DFT results

Formula  Symmetry  System  Theory  Remark  Result
rhombohedral Al4AuNi2  R-3m, #166  with the lattice vectors of Ni2CuAl4  HSE06  -  density of states within about 0.2 eV of the Fermi level 0.345 states/eV per atom
monoclinic CsSiH  P21/m, #11  -  HSE03  -  calculated smallest direct gap 1.433 eV
tetragonal Cu3Au  I4/mmm, #139  +4.5% strain along [001], no Poisson relaxation  PBEsol  -  density of states within about 0.2 eV of the Fermi level 0.289 states/eV per atom; mean Fermi velocity 10.26 10⁵ m/s; energy relative to the unstrained cell 13.27 meV/atom; uniaxial stress, positive in tension 8.383 GPa
Sr2CuO2Cl2  I4/mmm  on the lattice of Ca2CuO2Cl2  LAK  -  density of states within about 0.2 eV of the Fermi level 0.110 states/eV per atom
orthorhombic Ru2Ba2AsPF2  Imma, #74  sheared by +1.5% between the [100] and [001] axes  r2SCAN  -  mean distance to the nearest neighbour 2.480 Å; shortest distance from As to its first shell of neighbours 2.442 Å; longest distance from As to its first shell of neighbours 2.448 Å
hexagonal GaAlFeTa6  P-6, #174  uniaxially strained by +0.5% along [0001]  r2SCAN  -  density of states within about 0.2 eV of the Fermi level 0.542 states/eV per atom; energy relative to the unstrained cell 0.139 meV/atom; uniaxial stress, positive in tension 0.681 GPa
orthorhombic ordered Sc2P0.5As0.5Bi  Imma, #74  C2/m ordered phase, 62% dissimilar pairs  MS0  -  density of states within about 0.4 eV of the Fermi level 0.195 states/eV per atom
Cd2Hg2SeTe3  P3m1  -  AK13  -  hole mass (harmonic mean over directions) 0.192 m_e
tetragonal NbRb3O4  I-42m, #121  -  evGW0@r2SCAN  -  calculated smallest direct gap 5.382 eV
C11H12FIN4O3  P1  -  optB86b-vdW  -  hole mass (harmonic mean over directions) 2.459 m_e
BaSnZrTiO6  P4mm  -  AM05  -  calculated band gap 1.10 eV
monoclinic C14H24Sn2  C2/m, #12  -  r2SCAN+D3(BJ)  -  calculated band gap 4.78 eV
monoclinic SnTa2TiS8  P2/m, #10  -  rVV10  -  volume 21.3 Å³ per atom
orthorhombic BiAu3O6  Cmmm, #65  -  SevenNet-l3i5 (machine-learned potential)  -  lowest optical phonon at the zone centre (negative if imaginary) -328.2 cm⁻¹
tetragonal NdOI  P4/nmm, #129  with the lattice vectors of NdOAt  MS0  -  calculated band gap 1.94 eV
rhombohedral GaZr6N  R-3, #148  -  HSE06  -  calculated band gap 0.00 eV
tetragonal HgLiRbTe2  I-4m2, #119  -  LDA  -  hole mass (harmonic mean over directions) 0.149 m_e; shear modulus (Hill average) 11.84 GPa; Young's modulus (Hill average) 30.77 GPa; elastic constant C11 53.48 GPa; elastic constant C12 9.86 GPa
monoclinic ScBi2SbTe6  Pm, #6  -  r2SCAN0  -  calculated smallest direct gap 1.839 eV
orthorhombic PbCu2Se2Te  Imm2, #44  -  PBEsol  -  density of states within about 0.2 eV of the Fermi level 0.608 states/eV per atom
InB2P2Sb  P3m1  -  PBEsol  -  density of states within about 0.2 eV of the Fermi level 0.179 states/eV per atom; shear modulus (Hill average) 46.60 GPa; Young's modulus (Hill average) 119.3 GPa; elastic constant C11 135.6 GPa; elastic constant C12 56.52 GPa; elastic constant C13 54.43 GPa
1T-PdSe2  P-3m1, #164  -  vdW-DF2  -  bulk modulus 47 GPa
monoclinic AgNa2AsSeS3  Cm, #8  -  MACE-MPA-0 (machine-learned potential)  -  volume 25.1 Å³ per atom
tetragonal PdNiBaP4  I-4m2, #119  -  PBEsol  -  lowest optical phonon at the zone centre (negative if imaginary) 83.00 cm⁻¹
tetragonal ordered Ga0.4Sc0.6N  I4/mmm, #139  -  SCAN  -  calculated band gap 0.84 eV
SnGeO4  I-4  -  HSE06  -  bulk modulus 21 GPa
rhombohedral MgSiCl6  R-3, #148  -  PET-MAD-S 1.6 (machine-learned potential)  -  energy of formation -1.45 eV per atom
cubic GaCoRuTa  P-43m, #215  -  PBEsol  -  net moment 0.16 μB per atom
orthorhombic SnHgCu2SeTe3  Ama2, #40  -  r2SCAN  -  calculated band gap 0.00 eV
cubic Ti6Sc2N  Fm-3m, #225  uniaxially strained by +3% along [001]  PBEsol  -  density of states within about 0.2 eV of the Fermi level 1.344 states/eV per atom; energy relative to the unstrained cell 3.083 meV/atom; uniaxial stress, positive in tension 1.838 GPa
RbKS  Pnma  -  PET-OMat-S+D3(BJ) (machine-learned potential)  -  energy of formation -1.16 eV per atom
tetragonal P3Cl14Br  I4/m, #87  uniaxially strained by -3% along [110]  r2SCAN  doubtful  hole mass (harmonic mean over directions) 4.405 m_e
monoclinic ordered Hf0.5Zr0.5SiO4  Pm, #6  -  HSE06  -  calculated band gap 5.97 eV